double perovskite Sr2DySbO6 / r2SCAN / rms displacement along one axis at 0 K (Sr): 0.041 Å / rms displacement along one axis at 0 K (Dy): 0.029 Å / rms displacement along one axis at 0 K (Sb): 0.028 Å / rms displacement along one axis at 0 K (O): 0.059 Å
SrTiGeO5 (P21/c, no. 14) / r2SCAN / rms displacement along one axis at 0 K (Sr): 0.042 Å / rms displacement along one axis at 0 K (Ti): 0.040 Å / rms displacement along one axis at 0 K (Ge): 0.034 Å / rms displacement along one axis at 0 K (O): 0.057 Å
SrP2 (P21/c, no. 14) / r2SCAN / rms displacement along one axis at 0 K (Sr): 0.047 Å / rms displacement along one axis at 0 K (P): 0.055 Å
CsGdZnSe3 (Cmcm, no. 63) / r²SCAN+rVV10 / rms displacement along one axis at 0 K (Cs): 0.050 Å / rms displacement along one axis at 0 K (Gd): 0.037 Å / rms displacement along one axis at 0 K (Zn): 0.049 Å / rms displacement along one axis at 0 K (Se): 0.044 Å
SrAlSi (P-6m2, no. 187) / r2SCAN / rms displacement along one axis at 0 K (Sr): 0.043 Å / rms displacement along one axis at 0 K (Al): 0.060 Å / rms displacement along one axis at 0 K (Si): 0.057 Å
ZnFeCrO4 spinel (Imma, no. 74) / r²SCAN+U / rms displacement along one axis at 0 K (Zn): 0.040 Å / rms displacement along one axis at 0 K (Fe): 0.039 Å / rms displacement along one axis at 0 K (Cr): 0.036 Å / rms displacement along one axis at 0 K (O): 0.051 Å
BaGa2H2 (P-3m1) / r2SCAN / rms displacement along one axis at 0 K (Ba): 0.040 Å / rms displacement along one axis at 0 K (Ga): 0.044 Å / rms displacement along one axis at 0 K (H): 0.138 Å
plutonium(V) fluoride (I4/m, no. 87) / r²SCAN+rVV10 / rms displacement along one axis at 0 K (Pu): 0.035 Å / rms displacement along one axis at 0 K (F): 0.073 Å
Sr3Fe2O4Cl2 (I4/mmm, no. 139) / r²SCAN+U / rms displacement along one axis at 0 K (Sr): 0.041 Å / rms displacement along one axis at 0 K (Fe): 0.041 Å / rms displacement along one axis at 0 K (O): 0.061 Å / rms displacement along one axis at 0 K (Cl): 0.058 Å
Y2Se2S (Cmcm, no. 63) / r2SCAN / rms displacement along one axis at 0 K (Y): 0.041 Å / rms displacement along one axis at 0 K (Se): 0.043 Å / rms displacement along one axis at 0 K (S): 0.050 Å
CaMg2(PO4)2 (P-3, no. 147) / r2SCAN / rms displacement along one axis at 0 K (Ca): 0.050 Å / rms displacement along one axis at 0 K (Mg): 0.052 Å / rms displacement along one axis at 0 K (P): 0.042 Å / rms displacement along one axis at 0 K (O): 0.063 Å
Ca3FeRhO6 (R-3c) / r²SCAN+U / rms displacement along one axis at 0 K (Ca): 0.047 Å / rms displacement along one axis at 0 K (Fe): 0.039 Å / rms displacement along one axis at 0 K (Rh): 0.029 Å / rms displacement along one axis at 0 K (O): 0.058 Å
CsCrCl3 (C2/c) / r²SCAN+U+rVV10 / rms displacement along one axis at 0 K (Cs): 0.052 Å / rms displacement along one axis at 0 K (Cr): 0.052 Å / rms displacement along one axis at 0 K (Cl): 0.062 Å
Lu2Si2O7 (P21/c) / r2SCAN / rms displacement along one axis at 0 K (Lu): 0.030 Å / rms displacement along one axis at 0 K (Si): 0.039 Å / rms displacement along one axis at 0 K (O): 0.056 Å
double half-Heusler Ti2Ni2InSb / r2SCAN / rms displacement along one axis at 0 K (Ti): 0.042 Å / rms displacement along one axis at 0 K (Ni): 0.039 Å / rms displacement along one axis at 0 K (In): 0.034 Å / rms displacement along one axis at 0 K (Sb): 0.032 Å
AgAsTeO6 (P-31c, no. 163) / r2SCAN / rms displacement along one axis at 0 K (Ag): 0.047 Å / rms displacement along one axis at 0 K (As): 0.035 Å / rms displacement along one axis at 0 K (Te): 0.031 Å / rms displacement along one axis at 0 K (O): 0.055 Å
YCu3V4O12 (C2/m, no. 12) / r²SCAN+U / rms displacement along one axis at 0 K (Y): 0.040 Å / rms displacement along one axis at 0 K (Cu): 0.040 Å / rms displacement along one axis at 0 K (V): 0.037 Å / rms displacement along one axis at 0 K (O): 0.054 Å
sodalite-type Li4Al3Si3O12Cl / r2SCAN / rms displacement along one axis at 0 K (Li): 0.089 Å / rms displacement along one axis at 0 K (Al): 0.045 Å / rms displacement along one axis at 0 K (Si): 0.042 Å / rms displacement along one axis at 0 K (O): 0.056 Å / rms displacement along one axis at 0 K (Cl): 0.067 Å
Ba3MgSi2 (Ibam, no. 72) / r2SCAN / rms displacement along one axis at 0 K (Ba): 0.045 Å / rms displacement along one axis at 0 K (Mg): 0.064 Å / rms displacement along one axis at 0 K (Si): 0.060 Å
Mn3Fe3Si2 (R3m, no. 160) / r2SCAN / rms displacement along one axis at 0 K (Mn): 0.041 Å / rms displacement along one axis at 0 K (Fe): 0.041 Å / rms displacement along one axis at 0 K (Si): 0.050 Å
FrRb2Au3Sb2 (R-3m, no. 166) / r²SCAN+rVV10 / rms displacement along one axis at 0 K (Fr): 0.046 Å / rms displacement along one axis at 0 K (Rb): 0.055 Å / rms displacement along one axis at 0 K (Au): 0.048 Å / rms displacement along one axis at 0 K (Sb): 0.043 Å
KV2SbO8 (Pnma, no. 62) / r2SCAN / rms displacement along one axis at 0 K (K): 0.069 Å / rms displacement along one axis at 0 K (V): 0.039 Å / rms displacement along one axis at 0 K (Sb): 0.032 Å / rms displacement along one axis at 0 K (O): 0.065 Å
Zn2Cr3O8 (P63mc, no. 186) / r²SCAN+U / rms displacement along one axis at 0 K (Zn): 0.041 Å / rms displacement along one axis at 0 K (Cr): 0.037 Å / rms displacement along one axis at 0 K (O): 0.052 Å
La3VO5(OH)3 (P21/m, no. 11) / r²SCAN+U / rms displacement along one axis at 0 K (La): 0.033 Å / rms displacement along one axis at 0 K (V): 0.038 Å / rms displacement along one axis at 0 K (O): 0.063 Å / rms displacement along one axis at 0 K (H): 0.156 Å
PrY3S6 (P21/m, no. 11) / r2SCAN / rms displacement along one axis at 0 K (Pr): 0.035 Å / rms displacement along one axis at 0 K (Y): 0.040 Å / rms displacement along one axis at 0 K (S): 0.051 Å
Zr3AlC2 MAX phase (P63/mmc) / r2SCAN / rms displacement along one axis at 0 K (Zr): 0.032 Å / rms displacement along one axis at 0 K (Al): 0.069 Å / rms displacement along one axis at 0 K (C): 0.052 Å
MgNi2O4 (I41/amd, no. 141) / r²SCAN+U / rms displacement along one axis at 0 K (Mg): 0.049 Å / rms displacement along one axis at 0 K (Ni): 0.035 Å / rms displacement along one axis at 0 K (O): 0.052 Å
CoPtF6 (R-3, no. 148) / r²SCAN+U / rms displacement along one axis at 0 K (Co): 0.041 Å / rms displacement along one axis at 0 K (Pt): 0.029 Å / rms displacement along one axis at 0 K (F): 0.061 Å
potassium biselenite (P-1, no. 2) / r2SCAN / rms displacement along one axis at 0 K (K): 0.064 Å / rms displacement along one axis at 0 K (H): 0.131 Å / rms displacement along one axis at 0 K (Se): 0.046 Å / rms displacement along one axis at 0 K (O): 0.071 Å
barium selenite (P21/m, no. 11) / r2SCAN / rms displacement along one axis at 0 K (Ba): 0.039 Å / rms displacement along one axis at 0 K (Se): 0.041 Å / rms displacement along one axis at 0 K (O): 0.067 Å
fluorite-type AuGa2 / r2SCAN / rms displacement along one axis at 0 K (Au): 0.037 Å / rms displacement along one axis at 0 K (Ga): 0.047 Å
γ-Na2UF6 / r²SCAN+U / rms displacement along one axis at 0 K (Na): 0.069 Å / rms displacement along one axis at 0 K (U): 0.029 Å / rms displacement along one axis at 0 K (F): 0.067 Å